{"compound": "AgNaIn2Se4 (silver sodium indium selenide)", "space_group": "I-42m", "method": "PET-OMat-S (machine-learned potential)", "remark": "without LO-TO splitting", "ω_max(Γ) [cm^-1]": 204}
{"compound": "In8P7Sb", "space_group": "P-4m2", "method": "PET-OMAD-S (machine-learned potential)", "remark": "without LO-TO splitting", "ω_max(Γ) [cm^-1]": 327}